First-principles data

1. non-crystalline SiO2 with 4.1 surface OH groups per square nanometer, reaction O-H* + HfCl4 → O-HfCl3* + HCl at a full inhibitor layer of benzoic acid (bound by PhCOOH + OH* → C7H5O2* + H2O; 3.4 per nm²), surface cell area 1.45 nm², p = 10 Pa: transition-state theory on HSE06-D3(BJ)//r2SCAN+rVV10 (remark: not checked against measurements; one patch of a glass that a learned potential made; the slab has a lower form; with estimated vibrations) log10 of the net turnover frequency in s⁻¹ at 150 °C, neglecting competing reactions -13.3, log10 of the net turnover frequency in s⁻¹ at 250 °C, neglecting competing reactions -10.9, log10 of the net turnover frequency in s⁻¹ at 350 °C, neglecting competing reactions -9.3
2. bare TiN(100), reaction [C4H10O3P]* + Mo(CO)6 → [C4H10O3P]Mo(CO)5* + CO at a full inhibitor layer of butylphosphonic acid (bound by BuPO3H2 → PC4H10O3* + ½ H2; 5.6 per nm²), 1.78 nm² cell, gas at 10 Pa: transition-state theory on r2SCAN+rVV10 (remark: not checked against measurements; from a constrained structure, not a true saddle; with estimated vibrations) Arrhenius activation energy referenced to the adsorbed state at 250 °C 7.25 eV, log10 of the attempt frequency for reaction from the adsorbed state in s⁻¹ at 250 °C 10.6, log k (base 10, k in s⁻¹) for the surface reaction from the adsorbed state at 250 °C -59.2, lg of the reactive collision probability at the surface at 250 °C -73.7
3. clean (0001) facet of Ru, reaction CoCp(CO)2 → C7H4CoO2* + H* (by C-H scission; CoCp(CO)2 = dicarbonyl(cyclopentadienyl)cobalt) at a full inhibitor layer of acetic acid (bound by AcOH → C2H3O2* + ½ H2; 7.6 per nm²), surface cell area 1.57 nm², p = 10 Pa: transition-state theory on optB88-vdW//r2SCAN+rVV10 (remark: not checked against measurements; a structure isn't fully relaxed; a surface atom is drawn up, over an unknown barrier; from a constrained structure, not a true saddle; the inhibitors move aside, over an unknown barrier; with estimated vibrations) log k (base 10, k in s⁻¹) for the surface reaction from the adsorbed state at 250 °C -46.1
4. clean (110) facet of W, reaction MoO2(acac)2 → C10H13MoO6* + H* (by C-H scission; MoO2(acac)2 = bis(acetylacetonato)dioxomolybdenum) at a full inhibitor layer of butanethiol (bound by BuSH → C4H9S* + ½ H2; 6.1 per nm²), less one molecule per cell,, surface cell area 1.48 nm²: r2SCAN+rVV10 (remark: not checked against measurements; the reference layer relaxed to a lower form) reaction energy from the separated reactants to the adsorbed products 0.08 eV
5. non-crystalline HfO2 with an areal fluorine density of 6.7 atoms nm⁻², reaction Ru(tmm)(CO)3 → Ru(tmm)(CO)2* + CO (Ru(tmm)(CO)3 = tricarbonyl(trimethylenemethane)ruthenium) at a full inhibitor layer of aniline (bound by aniline → aniline*; 3.3 per nm²), surface cell area 1.19 nm², p = 10 Pa: transition-state theory on ωB97M-V//r2SCAN+rVV10 (remark: not checked against measurements; from a constrained structure, not a true saddle; one patch of a glass that a learned potential made; the slab has a lower form; with estimated vibrations) Arrhenius activation energy referenced to the adsorbed state at 250 °C 2.31 eV, log k (base 10, k in s⁻¹) for the surface reaction from the adsorbed state at 250 °C -9.5, log10(k_rev/s⁻¹) at 250 °C 6.2, lg of the reactive collision probability at the surface at 250 °C -21.6
6. clean (111) facet of Cu, bis(cyclopentadienyl)dimethylhafnium adsorbed on a full inhibitor layer of acetic acid (bound by AcOH → C2H3O2* + ½ H2; 6.7 per nm²), surface cell area 1.48 nm², p = 10 Pa: transition-state theory on r2SCAN+rVV10 (remark: not checked against measurements; with estimated vibrations) log10 of the equilibrium fractional coverage by the intact molecule at 250 °C, ignoring reactions -10.3